DFT results

DFT-r2SCAN run on NpS in Fm-3m, (001) surface, 10.8 Å film finished: vacuum work function = 2.5 eV
DFT-PBEsol run on Ti2RuSi2 in P4/mbm finished: density of electronic states g(E) within roughly 0.4 eV on either side of the Fermi level = 0.692 states/eV per atom